Computed values

GGA-PBEsol run on TiNbIr2SiGe in P3m1, 1 + 1 superlattice (remark: doubtful: the cells may differ in a second way, such as a distortion that only some of them made, so their differences needn't come from the stated change) finished: heat of formation = -0.77 eV per atom